Computed values

[r2SCAN+rVV10] AcCuSb2 (112) (I4/mmm, No. 139): surface energy σ = 0.88 J m⁻²
[r²SCAN] TaPt2 (101) (Pnma, No. 62): surface energy σ = 2.07 J m⁻²
[r²SCAN] Ca4MgNi (110) (F-43m, No. 216), non-spin-polarized: surface energy σ = 0.64 J m⁻²
[r²SCAN] Mo3NiPt2 (301) (P2_1/m, No. 11), non-spin-polarized: surface energy σ = 2.61 J m⁻²
[PBEsol] AgMgIn2V3O12 (010) (C2/c, No. 15): surface energy σ = 0.62 J m⁻²
[r²SCAN] Cu5Sb4Te5 (501) (Imm2, No. 44): surface energy σ = 0.37 J m⁻²
[PBEsol] LaPd2Ga3 (11-21) (P6/mmm, No. 191): surface energy σ = 1.29 J m⁻²
[r²SCAN] ErIr2Al3 (P6/mmm), (0001) surface: surface energy σ = 1.87 J m⁻²
[r²SCAN] InGaN2 (P-4m2), (201) surface (remark: may be polar): surface energy σ = 1.78 J m⁻²
[r²SCAN] LaY(BO3)2 (101) (Pmc2_1, No. 26): surface energy σ = 1.11 J m⁻²
[r²SCAN] Mg2ZnO3 (010) (Cmcm, No. 63): surface energy σ = 0.97 J m⁻²
[r²SCAN] SrHgCd2GeS6 (201) (Cc, No. 9): surface energy σ = 0.39 J m⁻²
[r²SCAN] AgCd26Se26At (11-20) (R3m, No. 160): surface energy σ = 0.34 J m⁻²
[r2SCAN+rVV10] ZrNiGe (100) (Pnma, No. 62), non-spin-polarized: surface energy σ = 2.55 J m⁻²
[r²SCAN] SrLaMgTaO6 (P21), (101) surface: surface energy σ = 1.50 J m⁻²
[r2SCAN+rVV10] ordered Cd0.5Zn0.5S (13-41) (R32, No. 155): surface energy σ = 0.38 J m⁻²
[r²SCAN] silica sodalite (SiO2), (111) facet: surface energy σ = 1.08 J m⁻² [lab value: SiO2 (amorphous, fused silica): mean surface energy 0.3 J/m² (approximate, solid-vapour)]
[r²SCAN] Sr2ZnTaO5F (Pc), (10-1) surface: surface energy σ = 1.08 J m⁻²
[r²SCAN] Nb4CoGa (110) (P4/mcc, No. 124), non-spin-polarized: surface energy σ = 2.61 J m⁻²
[r²SCAN] Ti3V5Co8Cu3Si8 (031) (Pmm2, No. 25), non-spin-polarized (remark: may be polar): surface energy σ = 2.48 J m⁻²
[r²SCAN] Nb2Co3Ge (P63/mmc), (0001) surface: surface energy σ = 2.32 J m⁻²
[r²SCAN] LiBa2HgPSF2 (110) (P222_1, No. 17): surface energy σ = 0.55 J m⁻²
[r2SCAN+rVV10] Y2I2Cl (20-3) (C2/m, No. 12): surface energy σ = 0.15 J m⁻²
[r²SCAN] Pd4Sb (40-3) (C2/m, No. 12): surface energy σ = 1.18 J m⁻²
[r²SCAN] Zr2GaN (21-30) (P6_3/mmc, No. 194): surface energy σ = 1.79 J m⁻²
[r²SCAN] dysprosium oxyfluoride (001) (P4/nmm, No. 129): surface energy σ = 1.05 J m⁻²
[r²SCAN] FeCo3Al4 (310) (Im-3m, No. 229), non-spin-polarized: surface energy σ = 3.08 J m⁻²
[r²SCAN] CsTaP2 (130) (C2/c, No. 15): surface energy σ = 0.18 J m⁻²
[r²SCAN] TaNb2N3 (P-6m2), (20-23) surface: surface energy σ = 3.05 J m⁻²
[PBEsol] KBaPt3AuTl2In2 (11-2) (Pm, No. 6): surface energy σ = 0.65 J m⁻²
[r²SCAN] Fe3Ga2 (10-11) (R-3m, No. 166): surface energy σ = 1.63 J m⁻²
[r²SCAN] Ta3Ru8Al5 (210) (Pm-3m, No. 221): surface energy σ = 3.06 J m⁻²